Calculations on BiClTe in No. 186 (+1% biaxial strain in the (0001) plane) with LDA yield an elastic strain energy of 0.833 meV per atom and a mean in-plane stress σ_∥ (positive = tensile) of 0.511 GPa.
Calculations on InSbNi2O6 in R3 with PBE+U yield an enthalpy of formation of -1.69 eV atom⁻¹.